Calculated properties

We ran r2SCAN+rVV10 with HSE06 band edges on I4/mmm NbPd3(001) on Pm-3m SrTiO3(100) (remark: this method failed a lab check: a barrier's change between two metals on one substrate) and found that its n-SBH is 0.186 eV and its p-SBH is 3.15 eV.

When hexagonal Cr2AlC (10-10)/cubic AlSb (110) is calculated with r2SCAN+rVV10 with HSE06 band edges (remark: this method failed a lab check: a barrier's change between two metals on one substrate), the n-SBH is 0.915 eV and the p-SBH is 0.639 eV.

We ran r2SCAN with HSE06 band edges on WC on CdSe(10-10) (remark: this method failed a lab check: a barrier's change between two contacts on one III–V crystal; this method failed a lab check: a barrier's change between two nitrides or other such compounds on Si or Ge) and found that its n-SBH is -0.183 eV and its p-SBH is 1.60 eV.

We ran r2SCAN+rVV10 with HSE06 band edges on cubic ErAs (100)/cubic CaS (100), lattice match 2 (remark: this method failed a lab check: a barrier's change between two metals on one substrate; 4f levels left out) and found that its n-SBH is 1.55 eV and its p-SBH is 1.84 eV.

We ran r2SCAN+rVV10 with HSE06 band edges on cubic LaSb (100)/tetragonal SnO2 (110) (remark: this method failed a lab check: a barrier's change between two metals on one substrate) and found that its n-SBH is -0.210 eV and its p-SBH is 3.06 eV.

We ran r2SCAN+rVV10 with HSE06 band edges on monolayer antimonene on Ti2CCl2 (remark: this method failed a lab check: a barrier's change between two contacts, against spectra) and found that its n-SBH is 1.01 eV and its p-SBH is 0.457 eV.

We ran r2SCAN+rVV10 with HSE06 band edges on P63/mmc Ru(10-10) on Pnma SrHfO3(101) (remark: this method failed a lab check: a barrier's change between two metals on one substrate) and found that its n-SBH is 2.31 eV and its p-SBH is 3.43 eV.

When Ta5Si3 on Si(111) is calculated with r2SCAN with HSE06 band edges, the n-SBH is 0.411 eV and the p-SBH is 0.708 eV.

When cubic Al (100)/orthorhombic BaZnF4 (010) is calculated with r2SCAN+rVV10 with HSE06 band edges (remark: this method failed a lab check: a barrier's change between two metals on one substrate), the n-SBH is 0.781 eV and the p-SBH is 6.39 eV.

When Cr (110) on Y2SiO5 (−111) (X2 oxyorthosilicate structure) is calculated with r2SCAN+rVV10 with HSE06 band edges, the n-SBH is 2.47 eV.

When R-3m Bi4Se3(0001) on P42/mnm GeO2(100) is calculated with r2SCAN+rVV10 with HSE06 band edges (remark: this method failed a lab check: a barrier's change between two metals on one substrate), the n-SBH is -0.109 eV and the p-SBH is 3.86 eV.

When hexagonal Ho (10-11)/cubic CaF2 (111) is calculated with r2SCAN+rVV10 with HSE06 band edges (remark: this method failed a lab check: a barrier's change between two metals on one substrate; 4f levels left out), the n-SBH is 1.81 eV and the p-SBH is 7.68 eV.

We ran r2SCAN+rVV10 with HSE06 band edges on cubic Co2FeAl (100)/cubic AlSb (100) (remark: this method failed a lab check: a barrier's change between two metals on one substrate) and found that its n-SBH is 1.05 eV and its p-SBH is 0.508 eV.

When monolayer MoTe2 on VN(100) is calculated with r2SCAN+rVV10 with HSE06 band edges (remark: this method failed a lab check: a barrier's change between two contacts, against spectra), the n-SBH is 0.339 eV and the p-SBH is 1.04 eV.

We ran r2SCAN+rVV10 with HSE06 band edges on tetragonal NbPd3 (001)/orthorhombic CaTiO3 (010) (remark: this method failed a lab check: a barrier's change between two metals on one substrate) and found that its n-SBH is 0.245 eV and its p-SBH is 3.68 eV.

We ran r2SCAN+rVV10 with HSE06 band edges on hexagonal Ti (0001)/monoclinic BaTi2O5 (001) (remark: this method failed a lab check: a barrier's change between two metals on one substrate) and found that its n-SBH is 0.244 eV and its p-SBH is 3.33 eV.

When Rh (001) on Ca-terminated CaSnO3 (010) (orthorhombic perovskite structure) is calculated with r2SCAN+rVV10 with HSE06 band edges, the n-SBH is 0.799 eV.

We ran r2SCAN+rVV10 with HSE06 band edges on Pm-3m LuMg(111) on P63/mmc BaAgP(0001) (remark: this method failed a lab check: a barrier's change between two metals on one substrate) and found that its n-SBH is 0.312 eV and its p-SBH is 0.423 eV.

We ran r2SCAN+rVV10 with HSE06 band edges on tetragonal RuO2 (100)/rhombohedral LaAlO3 (10-14) (remark: this method failed a lab check: a barrier's change between two metals on one substrate) and found that its n-SBH is 2.77 eV and its p-SBH is 2.48 eV.

When Ti3SiC2 on BeTe(001) is calculated with r2SCAN with HSE06 band edges (remark: this method failed a lab check: a barrier's change between two contacts on one III–V crystal; this method failed a lab check: a barrier's change between two nitrides or other such compounds on Si or Ge), the n-SBH is 0.980 eV and the p-SBH is 1.43 eV.

We ran r2SCAN+rVV10 with HSE06 band edges on Pm-3n V3Sn(100) on Fd-3m C(100) (remark: this method failed a lab check: a barrier's change between two metals on one substrate) and found that its n-SBH is 3.76 eV and its p-SBH is 1.54 eV.

We ran r2SCAN with HSE06 band edges on Be on top of InGaAs2 (110) (remark: this method failed a lab check: a barrier's change between two contacts on one III–V crystal; this method failed a lab check: a barrier's change between two nitrides or other such compounds on Si or Ge) and found that its n-SBH is -0.323 eV and its p-SBH is 0.841 eV.

When Pd (001) on Y2O3 (110) (bixbyite structure) is calculated with r2SCAN+rVV10 with HSE06 band edges, the n-SBH is 2.84 eV.

We ran r2SCAN with hybrid band edges on GaN covered by a-Si0.8B0.2O1.9 (remark: a learned potential made the glass; this method failed a lab check: barrier for electrons) and found that its conduction band discontinuity (Si0.8B0.2O1.9 relative to GaN) is 4.21 eV.

When orthorhombic ScSi (001)/hexagonal AlN (10-10) is calculated with r2SCAN+rVV10 with HSE06 band edges (remark: this method failed a lab check: a barrier's change between two metals on one substrate), the n-SBH is 2.12 eV and the p-SBH is 3.53 eV.

We ran r2SCAN+rVV10 with HSE06 band edges on Fm-3m Pt(110) on Pnma CaSnO3(100), fit 2 (remark: this method failed a lab check: a barrier's change between two metals on one substrate) and found that its n-SBH is 1.72 eV and its p-SBH is 2.49 eV.

We ran r2SCAN+rVV10 with HSE06 band edges on cubic YZn (100)/tetragonal ZrGeO4 (001) (remark: this method failed a lab check: a barrier's change between two metals on one substrate) and found that its n-SBH is 0.816 eV and its p-SBH is 5.01 eV.

We ran r2SCAN+rVV10 with HSE06 band edges on P4/mbm Hf3Si2(110) on C2/m MgV2O6(201) (remark: this method failed a lab check: a barrier's change between two metals on one substrate) and found that its n-SBH is 0.405 eV and its p-SBH is 3.58 eV.

We ran r2SCAN+rVV10 with HSE06 band edges on hexagonal Pt2Ge (10-10)/cubic ZnS (110) (remark: this method failed a lab check: a barrier's change between two metals on one substrate) and found that its n-SBH is 1.81 eV and its p-SBH is 1.60 eV.

When cubic RhSi (100)/hexagonal BaNiO3 (11-20) is calculated with r2SCAN+rVV10 with HSE06 band edges (remark: this method failed a lab check: a barrier's change between two metals on one substrate), the n-SBH is 0.437 eV and the p-SBH is 2.76 eV.

We ran r2SCAN+rVV10 with HSE06 band edges on cubic InTe (100)/hexagonal AlN (0001)A, lattice match 2 (remark: this method failed a lab check: a barrier's change between two metals on one substrate) and found that its n-SBH is 2.61 eV and its p-SBH is 3.03 eV.

When 4H-SiC covered by a-Al0.5Si0.5O0.7N0.7 is calculated with r2SCAN with hybrid band edges (remark: a learned potential made the glass; this method failed a lab check: barrier for electrons), the conduction band discontinuity (Al0.5Si0.5O0.7N0.7 relative to 4H-SiC) is 1.44 eV.